formula & symmetry & system & method & result \\
\hline
Cd2S3Zn & Cc & - & HSE06 with spin-orbit coupling where it matters, at 300 K & density-of-states mass of the holes in HSE06 1.34 mₑ \\
FPt18Sb24Sn12 & P1 & spin-restricted & r2SCAN & energy of formation -0.52 eV/atom \\
Be8RhS16Zn7 & P1 & - & r2SCAN & volume 17.1 Å³/atom \\
TiSe3 & P21/m & (001) surface & r²SCAN+D4 & ionization energy 5.06 eV \\
Pd3S4 & Fd-3m & (331) surface & RPBE & adsorption energy of H by RPBE -0.19 eV \\
Al24B7N32Ru & P1 & - & r2SCAN & density 3.41 g/cm³; energy above competing phases 236 meV/atom; cohesive energy 5.81 eV/atom \\
B18MnW5 & P3m1 & - & r2SCAN & volume 9.0 Å³/atom \\
BiGa2P & I-42d & Cr-for-Ga substitution & the study of a defect (r²SCAN, against HSE06's band edges) & defect's formation energy in mid-gap, under the growth that favours it 1.34 eV \\
monoclinic Gd2MoO6 & - & gap: HSE06, wavelength: 589, thickness: 500 & r²SCAN+U with independent particles and HSE06's gap & spread of the onset of absorption between polarisations 0.08 eV; absorption coefficient at 589 nm 0.00 per μm; limiting solar efficiency of a film 500 nm thick 0.3 %; electronic permittivity by independent particles 4.66; Abbe number 24.5 \\
Cd3Hg2S4Se & I-4m2 & - & r2SCAN & bulk modulus 58 GPa \\
Nb3O6Ti (3-1-21) surface & R-3 & - & r²SCAN+rVV10 & surface energy 1.35 J/m2 \\
CoLaNd2 (021) surface & Pnma & - & r2SCAN & work function 2.85 eV \\
La4Ni3O8 & I4/mmm & - & r²SCAN+U & energy of formation -2.72 eV/atom \\
Au3In20Se32Ti & Fmm2 & - & r²SCAN+rVV10 & density 5.70 g/cm³; energy above competing phases 63 meV/atom; cohesive energy 3.39 eV/atom; states at Fermi level 0.09 per eV per atom \\
Hf7O16Sn & P1 & - & r2SCAN & bulk modulus 201 GPa \\
HfN2Zr2 & Immm & - & r2SCAN & volume 14.4 Å³/atom \\
AlCo3Sc2 (0001) surface & R-3m & - & r²SCAN+rVV10 & surface energy 2.08 J/m2 \\
lautite (AsCuS) & - & (301) face & r2SCAN & surface energy 0.44 J/m2 \\
Al2Ca3O6 & I4/mmm & - & an optimally tuned hybrid & theoretical band gap 5.48 eV \\
PtTe2 (0001) surface & P-3m1 & - & r²SCAN+rVV10 & surface energy 0.26 J/m2 \\
AgGa16Zr31 & Fmm2 & - & r2SCAN & volume 20.3 Å³/atom \\
Ag2HgGeSe3S & Cm & - & HSE06+D3 & theoretical band gap 0.85 eV \\
FeGd6Sb2 & P-62m & - & r2SCAN & energy of formation -0.68 eV/atom \\
Br4NbOTl & C2 & - & r²SCAN+rVV10 & density 5.55 g/cm³; energy above competing phases -24 meV/atom; cohesive energy 3.97 eV/atom \\